{"formula": "monoclinic SnCa2SeS2", "sg": "C2", "xc": "HSE06", "remark": "doubtful: it includes the strain energy of another functional's geometry", "enthalpy of mixing ΔH_mix from the Immm end members Ca2SnS3 and Ca2SnSe3 [meV per atom]": 7.909}